Calculated properties

With r2SCAN, we obtain for Y3Ni2Pd in P4/mmm an incompressibility of 92 GPa.
With r2SCAN, we obtain for ZrNbSi in P4/nmm a mean Bader charge on zirconium atoms of 1.35 e, a mean Bader charge on niobium atoms of 0.42 e and a mean Bader charge on silicon atoms of -1.77 e.
With r2SCAN+rVV10, we obtain for C10H12MnN2O6 in C2/c, no. 15 an EFG V_zz (N) of -6.53 ×10²¹ V/m², a nitrogen electric field gradient (EFG) asymmetry parameter of 0.31, a modulus of the nitrogen nuclear quadrupole coupling e²Qq/h of 3.23 MHz, a highest zero-field quadrupole resonance frequency of the N nuclei of 2.68 MHz, an EFG V_zz (Mn) of -1.25 ×10²¹ V/m² and a manganese electric field gradient (EFG) asymmetry parameter of 0.05.
Calculations on RhIrPt6 in P4/mmm, no. 123 with r2SCAN yield an interband part of Im ε(ω) at a photon energy of 3 eV of 12 and an interband part of Im ε(ω) at a photon energy of 5 eV of 4.2.
Calculations on PuGa6 in P4/nbm, no. 125 with r2SCAN yield an electronic DOS at the Fermi energy of 0.44 per eV per atom.
Calculations on Sc5Ir4Au in P4/mmm, no. 123 with r2SCAN yield an occupation n_3d per Sc atom of 1.9, an occupied Sc 3d band centre relative to E_F of -2.86 eV, an occupation n_5d per Ir atom of 8.1, an occupied Ir 5d band centre relative to E_F of -3.03 eV, an occupation n_5d per Au atom of 9.6 and an occupied Au 5d band centre relative to E_F of -5.24 eV.
With r2SCAN+U, we obtain for Li3Ni2F7 in Cmc21 a calculated band gap E_g of 5.19 eV.
With r2SCAN, we obtain for TiV2Ga in Cmcm, no. 63 (remark: With all its spins parallel, the crystal lies 5.4 meV per spin above this order in r2SCAN, which is far less than in the model. So its spins don't follow the model, and none of these values can be relied on) a θ_CW of -45 K.
With r2SCAN, we obtain for Mg5MnAg6 in Immm, no. 71 a mean Bader charge on magnesium atoms of 1.56 e, a mean Bader charge on manganese atoms of 0.61 e and a mean Bader charge on silver atoms of -1.40 e.
Calculations on Rh5PtIn6 in Cmmm, no. 65 with r2SCAN yield a heat of formation of -0.51 eV per atom.
Calculations on Ba3Y2UO9 in P-3m1, no. 164 with r2SCAN shifted to the HSE06 gap yield an energy at which direct absorption first reaches 1 per micrometre of 4.58 eV, a calculated energy difference ΔE (absorption onset minus band gap) of 0.94 eV, an energy at which direct absorption first reaches 10 per micrometre of 4.87 eV, a direct optical absorption coefficient α at λ = 589 nm of 0.00 per μm and an ideal PCE at 0.5 μm absorber thickness (direct transitions only) of 0.1 %.
With HSE06, we obtain for ordered Ga0.5Al0.5Sb in P-4m2, no. 115 a calculated minimum direct energy gap of 1.26 eV, a calculated fundamental gap including spin–orbit effects of 0.87 eV and a calculated direct band gap with SOC of 1.03 eV.
Calculations on MnGaBr2F in P4/mmm with r2SCAN+U yield a cell volume per atom of 23.6 Å³ per atom.
With r2SCAN, we obtain for β-Dy2B4O9 a cell volume per atom of 9.1 Å³ per atom.
Calculations on AgZn6Ga12 in R-3, no. 148 with r2SCAN yield an interband part of Im ε(ω) at a photon energy of 3 eV of 12 and an interband part of Im ε(ω) at a photon energy of 5 eV of 2.8.
With r2SCAN+U, we obtain for SrU(BO3)2 in R-3, no. 148 a magnetization of 0.17 T.
With r2SCAN+rVV10, we obtain for FrCuAm2S4 in Cmcm, no. 63 a heat of formation of -1.65 eV per atom.
Calculations on Na3VO4·3H2O in R3, no. 146 with r2SCAN yield a mean Bader atomic volume of sodium of 8.3 Å^3, a mean Bader atomic volume of vanadium of 7.5 Å^3, a mean Bader atomic volume of oxygen of 16.6 Å^3 and a mean Bader atomic volume of hydrogen of 1.6 Å^3.
With r2SCAN, we obtain for Li4BeN2 in R-3m a C11 of 146 GPa, a C12 of 28.8 GPa, a C13 of 21.4 GPa, a C33 of 236 GPa, a C44 of 39.2 GPa and a C14 of -20.1 GPa.
Calculations on Tl2B2Se7 in C2/c with r2SCAN+rVV10 shifted to the HSE06 gap yield a real part of the refractive index for E ∥ b at 589 nm of 2.88, a refractive index n for 589 nm light polarised at 22° to the c axis of 2.93 and a refractive index at 589 nm in a direction 51° from the a axis of 3.36.
Calculations on Ni3Si2 in Pnma with r2SCAN yield a resistivity–mean free path product along the worst axis of 18.8 ×10⁻¹⁶ Ω m².
Calculations on C6H4AgN5 in P-1, no. 2 with r2SCAN + spin-orbit coupling yield an energy separation of the spin-split valence bands of 0.00 meV, a valence-band linear Rashba/Dresselhaus spin-splitting coefficient of 0.00 eV Å, a conduction-band spin splitting of 0.00 meV and a spin-splitting coefficient α for conduction electrons of 0.00 eV Å.
With r2SCAN, we obtain for Mg2RhPt5 in Pbam, no. 55 an unscreened Drude plasma frequency ħω_p of 5.64 eV, a smallest principal Drude plasma energy ħω_p of 5.48 eV, a first (lowest) plasmon energy of 20.09 eV, a negative of the ratio of the real to the imaginary part of the permittivity at 633 nm of 0.67, a solar absorptivity of the opaque material of 28 % and a luminous transmittance of a 10 nm thick film of 19 %.
Calculations on In(TeO3)Br in P21/c, no. 14 with r2SCAN+rVV10 yield a hole DOS effective mass of 4.9 m_e, an effective density of states at the valence band edge at room temperature of 2.7e+20 cm^-3 and an energy separation between the two highest valence bands of 0.04 eV.
With r2SCAN+U shifted to the HSE06 gap, we obtain for BiCr2SbO8 in Cmmm, no. 65 a n_a(589 nm) of 2.46, a real part of the refractive index for E ∥ b at 589 nm of 2.34 and a refractive index n_c at 589 nm of 2.42.
Calculations on Na2PrHoS4 in P2/m, no. 10 with HSE06 (remark: 4f levels left out) yield a calculated minimum direct energy gap of 3.09 eV.
With r2SCAN+rVV10, we obtain for HgGa2TeS3 in P1 a DOS-weighted average of E − E_VBM over occupied Te 5s states of -10.43 eV, an occupation n_5p per Te atom of 4.3, a DOS-weighted average of E − E_VBM over occupied Te 5p states of -1.93 eV, an occupation n_3p per S atom of 4.7 and a DOS-weighted average of E − E_VBM over occupied S 3p states of -2.65 eV.
With r2SCAN, we obtain for Ba3Si3ON5Cl in Cc a heat of formation of -1.78 eV per atom.
With r2SCAN+rVV10, we obtain for La6SbP2Se3 in C2/m, no. 12 a heat of formation of -2.03 eV per atom.
Calculations on PdInGa4 in I4/mcm, no. 140 with r2SCAN yield an interband part of Im ε(ω) at a photon energy of 0.5 eV of 76, an interband part of Im ε(ω) at a photon energy of 0.75 eV of 74, an interband part of Im ε(ω) at a photon energy of 1 eV of 81, an interband part of Im ε(ω) at a photon energy of 1.25 eV of 63, an interband part of Im ε(ω) at a photon energy of 1.5 eV of 56 and an interband part of Im ε(ω) at a photon energy of 2 eV of 32.
Calculations on AuGa5Te8 in P-42m, no. 111 with r2SCAN+rVV10 yield a mean Bader charge on gold atoms of -0.30 e, a mean Bader charge on gallium atoms of 0.67 e and a mean Bader charge on tellurium atoms of -0.38 e.
With r2SCAN + spin-orbit coupling, we obtain for Mn2VO6 in P42/mnm, no. 136 a m_L(Mn) with spins along the c direction of -0.015 μ_B, a m_L(V) with spins along the c direction of -0.016 μ_B, an orbital moment μ_L of Mn for spins parallel to the a axis of -0.016 μ_B and an orbital moment μ_L of V for spins parallel to the a axis of -0.017 μ_B.